aqueous conversion of [Co(HO2)2(H2O)3] (trigonal bipyramidal, quartet, ligand bound by 2 O, protonated at O ×2) to [Co(HO2)2(H2O)4] (octahedral, quartet, ligand bound by 2 O, protonated at O ×2), balanced by liquid water; ligand, in any protonation state: peroxide
functional: ωB97M-V/SMD//B3LYP-D4 with 12 explicit outer waters and a learned potential's vibrations
remark: not checked against measurements; unsure by about 10 kJ/mol
ΔG° at 25 °C: 1.0 kJ mol⁻¹